Computed values

Task: estimate the HISS result for an O vacancy near the interface of nitrided SiO2 on the polar faces of 4H-SiC (3.9 Å into the amorphous SiO2 from interface 1, the Si face, (0001), of 4H-SiC against nitrided SiO2, at a site bonded to 2 Si) (remark: one site in one model; a metastable level in HSE06; the same calculation in HSE06 missed its lab check).
Answer: +1/0 trap level above the valence band edge of 4H-SiC 0.41 eV